Compound	Case	Functional	Remark	Result
clean ZrN(100) surface	etch step *NH + HF(g) → F (on 1 Zr) + *NH-H (HF splitting its H-F bond; once the site has reacted with 1 HF), surface unit cell of 1.36 nm²	r²SCAN+rVV10	-	Bader charge of the reacting Zr atom at the transition state 1.90 e; Bader charge of the reacting N atom at the transition state -1.63 e; Bader charge of the reacting F atom at the transition state -0.78 e; Bader charge of the reacting H atom at the transition state 0.70 e
β-ZrF<sub>4</sub>(100) with one added ZrF<sub>4</sub> unit	ligand transfer F* + SOCl2 → Cl* + SOFCl, which hands Cl to the added Zr atom (originally bonded to 6 F), surface unit cell of 1.54 nm²	r²SCAN+rVV10	-	Bader charge of the reacting Zr atom at the transition state 2.81 e; Bader charge of the reacting F atom at the transition state -0.66 e; Bader charge of the reacting S atom at the transition state 1.98 e; Bader charge of the reacting Cl atom at the transition state -0.61 e
bare ZrO<sub>2</sub>(-111) (monoclinic)	reaction GaMe3 → GaMe2* + Me* (dissociative adsorption), 1.33 nm² surface cell	r²SCAN+rVV10	the saddle may be that of another motion; charges from the smooth valence density	Bader charge of the reacting Zr atom at the transition state 2.60 e; Bader charge of the reacting O atom at the transition state -1.30 e; Bader charge of the reacting Ga atom at the transition state 1.43 e; Bader charge of the reacting C atom at the transition state -0.38 e